Cu4 Sn1 [I4/m] was studied in HSE06, where its density of states within about 0.2 eV of the Fermi level equals 0.177 states/eV per atom.

Al1 Ru1 Y1 [P6̄m2] (same cell size and shape as YRuGa) was studied in PBEsol, where its density of states within about 0.2 eV of the Fermi level equals 0.641 states/eV per atom, its mean Fermi velocity equals 4.810 10⁵ m/s, its Drude plasma energy (mean over directions) equals 4.999 eV, its Drude plasma energy (in the basal plane) equals 5.594 eV, its Drude plasma energy (along c) equals 3.519 eV and its resistivity times mean free path, ρλ (mean over directions) equals 10.80 10⁻¹⁶ Ω m².

MoSi2-type Ti₂Pd (-4.5% biaxial strain parallel to (100), zero out-of-plane strain) was studied in HSE06, where its density of states within about 0.2 eV of the Fermi level equals 0.437 states/eV per atom, its mean Fermi velocity equals 5.907 10⁵ m/s, its energy relative to the unstrained cell equals 80.04 meV/atom and its mean in-plane stress, positive in tension equals -19.71 GPa.

Au1 Pd4 Sn1 [C2/m] was studied in HSEsol, where its density of states within about 0.2 eV of the Fermi level equals 0.295 states/eV per atom.